compound  system  method  remark  O 1s core-level binding energy shift relative to the O average in the defect-free film [eV]
amorphous Ga-Zn-O with Ga:Zn = 5:1  O atom (neighbours Ga at 1.86 Å (which has 4 O), Ga at 1.89 Å (4 O), Ga at 1.98 Å (4 O); 1.81 Å from the defect) at an O vacancy (charge +2; the missing O was bonded to 3 Ga; nearest metals Ga at 1.8 Å, Ga at 2.4 Å, Ga at 2.6 Å, Ga at 2.9 Å and Ga at 3.3 Å)  LAK ΔSCF on r2SCAN geometries  not checked against measurements; a learned potential made the glass; includes a lasting rearrangement of the glass; without the cell's charged background, about 0.2 eV higher per unit of positive charge  0.66